formula  system  method  remark  cation Bader charge averaged over cation layer 1 on both sides (layer 1 = outermost) [e]  cation Bader charge averaged over cation layer 2 on both sides (layer 1 = outermost) [e]  cation Bader charge averaged over cation layer 3 on both sides (layer 1 = outermost) [e]
a free-standing (100) film of 6 cation layers cut from polar orthorhombic (Pca21) ZrO2  polar axis c, with 2 H2O taken up on each face per 26 Å² cell  r2SCAN+rVV10  not checked against measurements  2.67  2.68  2.68